With LAK on r2SCAN geometries, we obtain for a Ga atom (bonded to 5 O at 1.85 to 1.98 Å) in amorphous 2:3:1 indium-gallium-zinc oxide (no defects, quench #5) (remark: such values missed their lab check; a learned potential made the glass; the sign means little, as η is near 1) a ⁷¹Ga quadrupole coupling constant (C_Q) of 12.7 MHz.

Calculations on Mg on Al's site next to Zn on Al's site in α-Al2O3 in R-3c (charge -1, spin 1/2, about C1 symmetry, nucleus: O with 3 Al at 1.82 to 1.96 Å and 1 Mg at 2.09 Å, 2.73 Å from the atom with the most spin) with PBEsol on HSE06 geometries (remark: HSE06, which gave the structure, may spread the hole too far) yield an isotropic ¹⁷O HFCC of -4.88 MHz, an axial component of the ¹⁷O hyperfine tensor, (A∥ − A_iso)/2 of -11.8 MHz and a site spin magnetisation (Voronoi-cell integration) of 0.074 electrons.